DFT results

Task: estimate the TM result for BiVO₅ [C2/c].
Answer: calculated smallest direct gap 1.079 eV

Task: estimate the DFT (PBEsol) result for AlBN₂ [R3m] (uniaxial [0001] strain of -0.8%).
Answer: calculated smallest direct gap 3.870 eV